Computed values

Q: What does PET-MAD-S 1.6 (machine-learned potential) give for ordered Mg5Al0.5In1.5 (space group Cm) (remark: doubtful)?
A: The ΔE_mix vs. C2/m Mg5In2 and C2/m Mg5Al2 is 0.524 meV/atom.